Computed values

Q: What does r2SCAN+rVV10 give for orthorhombic ZnCd2Se3 (No. 44)?
A: The flatness of the equilibrium shape is 1.01.

Q: What does DFT-r2SCAN give for rhombohedral ordered Hg0.5Zn0.5Se (No. 160)?
A: The flatness of the equilibrium shape is 1 and the mean surface energy of the equilibrium shape is 0.247 J/m².

Task: estimate the r2SCAN+rVV10 result for wurtzstannite copper zinc tin sulfide.
Answer: flatness of the equilibrium shape 1.5, share of the equilibrium shape on its main form of face 42 % and mean surface energy of the equilibrium shape 0.559 J/m²

Task: estimate the r2SCAN+U result for rhombohedral WTaAgO6 (No. 146) (remark: with most of the surface rearranged).
Answer: flatness of the equilibrium shape 1